DFT results

Formula; Space group; Method; Phonon free energy Fph(50 K) [meV per atom]; Phonon free energy Fph(100 K) [meV per atom]; Phonon free energy Fph(200 K) [meV per atom]; Phonon free energy Fph(298 K) [meV per atom]; Phonon free energy Fph(600 K) [meV per atom]; Phonon free energy Fph(1000 K) [meV per atom]
cerussite (PbCO3); No. 62; r2SCAN; 90; 86; 71; 48; -53; -237
rhombohedral thallium silver iodide Tl2AgI3; No. 148; r2SCAN+rVV10; 7; -7; -52; -109; -328; -678
orthorhombic indium aluminum sulfide InAl4S7; No. 31; r2SCAN; 48; 45; 31; 8; -103; -307
rhombohedral CaFe2Ti2(PO4)6; No. 146; r2SCAN+U; 90; 89; 81; 68; -5; -153
beta-TeO2; -; r2SCAN+rVV10; 64; 62; 50; 31; -65; -247
cubic Mg-Cu-In compound MgCu4In; No. 216; r2SCAN; 29; 25; 5; -26; -164; -407
orthorhombic MnSiN2; No. 33; r2SCAN; 90; 90; 84; 72; 6; -134
hexagonal Ba5Ru2O9Cl2; No. 194; r2SCAN; 47; 44; 27; 2; -117; -330
triclinic calcium scandium molybdenum oxide CaSc2MoO6; No. 1; r2SCAN+U; 66; 65; 58; 43; -38; -201
La3CoAlS7; P63; r2SCAN; 36; 33; 15; -12; -139; -366
monoclinic Ba3Al10GeO20; No. 12; r2SCAN; 82; 81; 74; 61; -13; -164
γ0-Li2ZnSiO4; -; r2SCAN; 83; 83; 76; 64; -6; -153
monoclinic Hg6Si2O7; No. 12; r2SCAN; 58; 53; 34; 6; -115; -331
orthorhombic PS2F; No. 52; r2SCAN+rVV10; 59; 56; 43; 22; -79; -270
trigonal barium zinc tantalum oxide Ba3ZnTa2O9; No. 164; r2SCAN; 55; 52; 40; 19; -84; -277
monoclinic Ag2Mg2TeO6; No. 12; r2SCAN; 66; 64; 54; 36; -54; -228
orthorhombic copper magnesium scandium selenide CuMgScSe3; No. 63; r2SCAN; 26; 21; -1; -35; -181; -435
monoclinic Ba6Te5Se; No. 12; r2SCAN+rVV10; 14; 5; -28; -73; -257; -561
hexagonal calcium copper phosphide CaCuP; No. 194; r2SCAN; 36; 33; 18; -8; -129; -349
Ag6ZnF12; R-3; r2SCAN; 34; 30; 11; -19; -151; -385
monoclinic yttrium bismuth oxide YBiO4; No. 14; r2SCAN; 60; 58; 48; 30; -63; -242
orthorhombic cobalt iron chromium oxide CoFeCrO4; No. 74; r2SCAN+U; 70; 69; 63; 49; -27; -184
monoclinic YSb3S6; No. 11; r2SCAN+rVV10; 33; 29; 9; -21; -155; -392
tetragonal Sr3AlHO4; No. 140; r2SCAN; 68; 66; 55; 35; -59; -238
orthorhombic SrLaCuTe2S; No. 63; r2SCAN+rVV10; 21; 14; -13; -52; -215; -490
orthorhombic cesium palladium telluride Cs2Pd3Te4; No. 69; r2SCAN+rVV10; 17; 9; -23; -67; -244; -539
ferroelectric NaNO2; -; r2SCAN; 77; 75; 61; 39; -62; -250
monoclinic Y3ONSe2; No. 12; r2SCAN; 44; 41; 26; 2; -114; -325
orthorhombic bismuth titanium oxide Bi2TiO5; No. 36; r2SCAN; 56; 53; 39; 16; -90; -288
monoclinic Ca2CoSbO6; No. 14; r2SCAN+U; 63; 62; 54; 38; -47; -217
rhombohedral zinc palladium oxide ZnPdO3; No. 148; r2SCAN; 68; 67; 59; 44; -39; -204
monoclinic barium iron oxide Ba2FeO4; No. 14; r2SCAN+U; 49; 46; 30; 5; -110; -320